First-principles data

Formula & Symmetry & Case & Theory & Remark & ⁶¹Ni isotropic hyperfine coupling constant a$_{iso}$ [MHz] \\
\hline
alpha-Al2O3 & R-3c & Ni on Al's site, charge 0, spin 1/2, about C1 symmetry, nucleus: Ni with 6 O at 1.87 to 2.01 Å, part of the defect and with the most spin & DD-PBE0 on HSE06 geometries & transition-metal guests' couplings missed their lab check; much of the isotropic part may be the PAW potential's error; the orbital term is left out, and may be large & 79.2 \\
hexagonal La2O3 & P-3m1 & Ni on La's site, charge 0, spin 3/2, about C3v symmetry, nucleus: Ni with 4 O at 1.86 to 1.94 Å, part of the defect and with the most spin & DD-PBE0 on HSE06 geometries & transition-metal guests' couplings missed their lab check; much of the isotropic part may be the PAW potential's error; the orbital term is left out, and may be large & 54.4 \\